1. an isolated pair of neutral F and Y atoms, lowest electronic state found, relative to the separate atoms: scalar-relativistic r²SCAN (remark: not checked against measurements) E<sub>int</sub> at R = 0.45 Å 980.0 eV, E<sub>int</sub> at R = 0.5 Å 732.4 eV, E<sub>int</sub> at R = 0.6 Å 422.1 eV, E<sub>int</sub> at R = 0.7 Å 241.7 eV, E<sub>int</sub> at R = 0.8 Å 138.7 eV, E<sub>int</sub> at R = 0.9 Å 80.58 eV
2. InGaZnO<sub>4</sub> [P2/m], Ga<sub>i</sub>, Ga and Zn ordered in rows, charge +2, spin 1/2, about Cs symmetry, nucleus: Ga with 5 O at 1.86 to 2.03 Å, 4.85 Å from the atom with the most spin: PBEsol on HSE06 geometries (remark: this charge is never the stable one) C<sub>Q</sub>(⁶⁹Ga) -19.1 MHz, net spin within the atom's Voronoi cell 0.006 electrons
3. fluorine-passivated α-Al<sub>2</sub>O<sub>3</sub>(0001) with 10.2 fluorine atoms per nm², reaction Al* + 3 F* + 2 HNMe2(g) → Al vacancy + AlF(NMe2)2(g) + 2 HF(g) at a top Al atom (originally bonded to 3 F and 3 O), after surface restructuring, in a cell of 1.37 nm²: ωB97M-V//r²SCAN+rVV10 (remark: r2SCAN+rVV10 missed its lab check on which materials etch; the starting site has a lower form; the surface has many rebuilt forms, and lower ones may exist) energy of the overall reaction per atom removed 6.53 eV
4. isolated He⁰–Li⁰ atom pair, lowest electronic state found, relative to the separated-atom limit: scalar-relativistic Hartree-Fock (remark: not checked against measurements) E<sub>int</sub> at R = 0.05 Å 1367.8 eV, E<sub>int</sub> at R = 0.07 Å 891.9 eV, E<sub>int</sub> at R = 0.1 Å 549.2 eV, E<sub>int</sub> at R = 0.125 Å 398.5 eV, E<sub>int</sub> at R = 0.15 Å 304.0 eV, E<sub>int</sub> at R = 0.2 Å 196.2 eV
5. (2×1)-O/W(110) with 1/2 ML of O at 3-fold sites, reaction BuSH → SBu* + H* (by S-H scission, on the surface's metal atoms; BuSH = butanethiol), 1.13 nm² supercell, gas pressure 10 Pa: transition-state theory on rev-vdW-DF2//r²SCAN+rVV10 (remark: this method missed its lab check on sticking probabilities) log10 of the net rate per site in s⁻¹ at 150 °C, ignoring competing reactions 4.4, log10 of the net rate per site in s⁻¹ at 250 °C, ignoring competing reactions 4.4, log10 of the net rate per site in s⁻¹ at 350 °C, ignoring competing reactions 4.3, log10 of the net rate per site in s⁻¹ at 450 °C, ignoring competing reactions 4.3
6. splitting of CH<sub>2</sub>NH<sub>2</sub>* into CH<sub>2</sub>* and NH<sub>2</sub>* on the TaSi<sub>2</sub>(10-12) surface with silicon as the outermost layer: harmonic transition-state theory on rev-vdW-DF2 (remark: this method missed its lab check on barriers; the surface itself rearranges) log10 of the reverse rate constant in s⁻¹ at 300 °C, per site at unit coverages -4.6
7. gaseous InEt3, name: triethylindium: ωB97M-V without VV10//ωB97X-D3(BJ) (remark: not checked against measurements) mean electronic polarisability at zero frequency 17.1 Å3
8. Ru(0001) with adsorbed AlH<sub>2</sub>F: detailed balance with unit sticking on optB88-vdW//rev-vdW-DF2 (remark: the same calculation in rev-vdW-DF2 missed its lab check on binding energies) log10 of the desorption rate constant in s⁻¹ at 200 °C -18.4, log10 of the desorption rate constant in s⁻¹ at 300 °C -12.3, log10 of the desorption rate constant in s⁻¹ at 400 °C -8.1
9. adsorbed SOCl<sub>2</sub> on the hydroxylated (-111) surface of monoclinic ZrO<sub>2</sub>, with 4.5 bridging OH groups per nm², coverage 0.75 per nm², reacted: split into SO (on O and Zr), HCl (with H from the surface, on Zr) and Cl (on Zr), 2 S-Cl bonds opened: ωB97M-V//r²SCAN+rVV10 (remark: not checked against measurements; other products may be lower) reactive adsorption energy relative to the gas-phase molecule (negative = exothermic) -3.28 eV
10. clean Ir(111), C atom (in C14H17Ru; bonded to H, 2 C and Ru, and to Ir of the surface) of the adsorbed product of the step Ru(EtCp)2 → C14H17Ru* + H* (Ru(EtCp)2 dissociates at a C-H bond of an ethyl's CH3), 0.98 nm⁻² coverage: RPBE ΔSCF on r²SCAN+rVV10 geometries (remark: not checked against measurements; the product may have lower forms) C 1s core-level shift (CLS), vacuum-aligned by adding the adsorbate-free surface's work function, referenced to C bonded to H, 2 C and Ru in an isolated Ru(EtCp)2 molecule (heavy-neighbour distances 1.43, 1.43 and 2.18 Å) 0.21 eV
11. isolated Mn adatom on Cu(111): r²SCAN+rVV10 (remark: this method missed its lab check on barriers) lowest-barrier direction's hop activation energy 0.029 eV
12. SiC [F-43m], intrinsic stacking fault (ISF) on (111), biaxially stretched by 2% in the plane: r²SCAN dilatation normal to the fault plane 0.018 angstrom, electron potential energy discontinuity at the fault, positive if higher on the cation-face side 0.286 eV
13. gas-phase dissociation ZnMe2(NHMe2) → ZnMe2 + HNMe2: B2GP-PLYP-D3(BJ)//ωB97X-D3(BJ) (remark: not checked against measurements) bond cleavage energy at 0 K 0.39 eV
14. GaAs [F-43m], ordered alloy with B on 1 of 8 Ga sites, neutral Ga7BAs8 cell of symmetry F-43m, in tension along [111], other stresses relaxed: HSE06 on r²SCAN geometries (remark: not checked against measurements; a rough estimate, from a coarse k-mesh; earlier instabilities weren't tested) ideal tensile strength estimated at the r2SCAN peak strain 10.2 GPa
15. amorphous InGaZnO_x (In/Ga/Zn molar ratio 1/2/1), O atom (neighbours In at 2.06 Å (which has 5 O), In at 2.06 Å (5 O), In at 2.11 Å (5 O)), defect-free, melt-quenched sample 1, broadened by 1 eV, energy scale aligned to the experimental peak of ZnO: LAK with a full core hole on r²SCAN geometries (remark: such values missed their lab check; a learned potential made the glass) O K-edge onset energy (σ = 0.25 Mb) 531.34 eV, O K-edge XAS intensity-weighted average energy (IWAE, 528–548 eV) 538.27 eV, oxygen K-edge absorption peak energy (1st of 5 peaks) 532.6 eV, energy of the 2nd of 5 maxima in the oxygen K-edge X-ray absorption spectrum 534.9 eV, photon energy at the 3rd of 5 O K-edge absorption maxima 536.7 eV, location of the 4th of 5 maxima in the O K-edge absorption cross-section 539.5 eV
16. (0001) surface of β-Si<sub>3</sub>N<sub>4</sub> covered by 6.0 NH<sub>2</sub> and 6.0 NH per nm², reaction N-HfCl3* + NH3 → N-HfCl2(NH2)* + HCl (co-reactant's ligand exchange; following N-H* + HfCl4 → N-HfCl3* + HCl; the grafted Hf is bonded to one N and three NH2 of the surface), 1.50 nm² supercell: transition-state theory on rev-vdW-DF2//r²SCAN+rVV10 (remark: r2SCAN+rVV10 missed its lab check on barriers; the products lie above the transition state) common logarithm of the rate constant in s⁻¹ for the adsorbed reactant to cross the barrier at 300 °C -1.0, common logarithm of the rate constant in s⁻¹ for the adsorbed reactant to cross the barrier at 400 °C 0.8
17. three-coordinated Si defect (2 × N, 1 × O neighbors) near the interface of Si(001) with Si<sub>2</sub>N<sub>2</sub>O, 3.5 Å into the amorphous Si2N2O from interface 1, total charge 0, reaction: Si-H + H′2 → Si-H′ + HH′: RPBE + transition-state theory with a kT/h prefactor (remark: one path at one site in one model; not checked against measurements) log10 of the ZPE-corrected forward rate constant in s⁻¹ at 125 °C -10.2, log10 of the ZPE-corrected forward rate constant in s⁻¹ at 400 °C -0.5, log10(k<sub>reverse</sub> [s⁻¹]) at 125 °C, incl. ZPE -18.9, log10(k<sub>reverse</sub> [s⁻¹]) at 400 °C, incl. ZPE -5.7
18. atomic F adsorbed on bare α-quartz SiO2(0001), closed by siloxane bridges, adsorbate density 0.70 nm^-2: RPBE-D3//r²SCAN+rVV10 (remark: not checked against measurements; a bond of the surface opens) adsorbate binding energy E<sub>b</sub> (more negative = stronger binding) -2.14 eV, E<sub>ads</sub> (vs. ½ F<sub>2</sub>) -1.16 eV
19. Si, Cu<sub>Si</sub>, spin magnetic moments of 0 and 1 μB in charge states -1 and -2, respectively: r²SCAN (remark: the spin is unsure) mass-weighted atomic displacement between the relaxed -1 and -2 charge states 1.23 amu^½ Å, maximum atomic displacement between charge states -1 and -2 0.07 angstrom
20. the fcc Ir(111) / Os2Al3-type Ru2Al3(110) junction, listed from the bottom up, matched at 15:3 surface cells, strained by up to 2.1%, each crystal's close-packed rows turned from the last one's by 25°: r²SCAN (remark: an idealized interface) Ir–Ru<sub>2</sub>Al<sub>3</sub> interlayer spacing (Ir bottom, Ru<sub>2</sub>Al<sub>3</sub> top) 2.30 angstrom, shortest cross-interface Ir-Al distance, bottom Ir to top Ru<sub>2</sub>Al<sub>3</sub> 2.43 angstrom, shortest cross-interface Ir-Ru distance, bottom Ir to top Ru<sub>2</sub>Al<sub>3</sub> 2.55 angstrom
21. clean Pt(111), reaction hexyne → C6H9* + H* (by C-H scission; hexyne = 3-hexyne), 1.07 nm² supercell, gas pressure 10 Pa: transition-state theory on optB88-vdW//r²SCAN+rVV10 (remark: r2SCAN+rVV10 missed its lab check on sticking probabilities; assumes that the H is carried off; its electronic state is in doubt) log10 of the net rate per site in s⁻¹ at 150 °C, ignoring competing reactions 2.1, log10 of the net rate per site in s⁻¹ at 250 °C, ignoring competing reactions 3.9, log10 of the net rate per site in s⁻¹ at 350 °C, ignoring competing reactions 4.3, log10 of the net rate per site in s⁻¹ at 450 °C, ignoring competing reactions 4.3
22. cyclo[CH(SiI<sub>2</sub>)CHCHCHCH]* ⟶ cyclo[CH(SiI)CHCHCHCH]* + I* on Mo<sub>3</sub>Si(110) with Si termination: harmonic transition-state theory on r²SCAN+rVV10//rev-vdW-DF2 (remark: the same calculation in rev-vdW-DF2 missed its lab check on barriers) log10(k<sub>1</sub>/s⁻¹), forward step, T = 200 °C 9.1, log10(k<sub>1</sub>/s⁻¹), forward step, T = 300 °C 9.7, log10(k<sub>1</sub>/s⁻¹), forward step, T = 400 °C 10.1, log10 of the reverse rate constant in s⁻¹ at 300 °C, per site at unit coverages 10.7
23. Heusler LuCu<sub>2</sub>In [Fm-3m], r2SCAN-relaxed structure: HSE06 average carrier speed at the Fermi level 9.00 ×10⁵ m/s
24. the reaction MoO2Br2(g) + 3/2 Si2H6(g) → Mo(s) + SiBr2(g) + 2 SiO(g) + 9/2 H2(g): CCSD(T) with measured sublimation enthalpies ΔH<sub>r</sub> at 298 K 1.76 eV
25. TiGe<sub>2</sub> [Fddd], [010](001) slip, interplanar spacing at the slip plane 2.19 Å, lattice parameters b < a < c: r²SCAN modulus of the Burgers vector for this slip 5.033 angstrom
26. single W adatom on one layer of pseudomorphic Ti on Ta(110): GGA-PBEsol (remark: the program warned about an electronic state; the added element's arrangement is assumed) shortest distance to an Ti atom at the transition state of the lowest-barrier hop 2.33 angstrom, h<sub>TS</sub> of the easiest hop (zero at the clean surface's outermost atom) 1.70 angstrom, QTAIM (Bader) charge at the saddle point of the lowest-barrier hop -1.00 e, adatom local spin magnetic moment, magnitude, by Hirshfeld analysis at the saddle of the minimum-barrier hop 0.46 Bohr magnetons
27. gas-phase reaction ZnMe(NEtMe) → Zn(NEtMe) + Me: a collision-limit estimate on PBE0-D3(BJ) (remark: not checked against measurements) log10 of an upper bound on the high-pressure rate constant in s⁻¹ at 200 °C -15.9, log10 of an upper bound on the high-pressure rate constant in s⁻¹ at 300 °C -9.9, log10 of an upper bound on the high-pressure rate constant in s⁻¹ at 400 °C -5.7
28. one Cr atom on free-standing monolayer 1H-MoS2 with Nb in place of one Mo: r²SCAN+rVV10 (remark: this method missed its lab check) adsorption energy at the most stable site, relative to the isolated atom (positive = bound) 3.04 eV, E<sub>TS</sub> − E<sub>free</sub> atom for penetration through the sheet 1.18 eV, energy change on moving one Cr atom from the bulk to its most stable site 0.71 eV, energy relative to bulk Cr at the transition state for passing through 4.93 eV, lowest-energy-site energy with respect to an adatom on the pristine monolayer -1.67 eV, energy relative to an adatom on the pristine sheet at the transition state for passing through 2.55 eV
29. free-standing (001) nanosheet of β-Ga<sub>2</sub>O<sub>3</sub> (C2/m) containing 6 layers of cations, indexed on a 12.2 × 3.0 × 5.8 Å cell, 2×1 cell, with 1 × (O replaced by 2 Cl) on each face per 37 Å² cell: one-shot HSE06 on r²SCAN+rVV10 orbitals and geometries (remark: not checked against measurements; the k-mesh can miss a band edge) mean ionization potential (IP) of the top and bottom surfaces 7.76 eV, E<sub>vac</sub> − E<sub>CBM</sub> averaged over both faces 4.44 eV, calculated energy gap (counting any surface states) 3.32 eV
30. the reaction Si2H6* → 2 SiH3* on Si-terminated C54-TiSi2(111) precovered with 4.4 CH3CH(CH3)O per nm², 1.36 nm² cell: harmonic transition-state theory on optB88-vdW//rev-vdW-DF2 (remark: the same calculation in rev-vdW-DF2 missed its lab check on clean surfaces' barriers; the layer has a lower arrangement that the search missed; the surface itself rearranges; counts from the reactant's rearranged layer; the top may be too high, as its layer is in a higher form than the reactant's; the search may have missed a lower arrangement of the layer; only an estimate, as no saddle converged) log10 of the probability of reaction per impinging gas molecule at 300 °C, provided the layer does not block it -16.9
31. clean Si(001)-(2×1) under +1.5% biaxial strain, reaction Ga (adatom) + Si (top layer) → Ga (top layer) + Si (adatom) (an adatom's exchange into the top layer), 2.44 nm² supercell: HSE06-D3(BJ)//r²SCAN+rVV10 (remark: not checked against measurements; a bare dimer is flat rather than buckled in some state; on this stretched face a flat dimer may be lower) energy of reaction 0.50 eV, ΔE<sub>rxn</sub>, product at the best site found 0.05 eV
32. BClBr⁻(g) → BBr⁻(g) + Cl(g): ωB97M-V//ωB97X-D3(BJ) (remark: not checked against measurements) 0 K dissociation energy 4.92 eV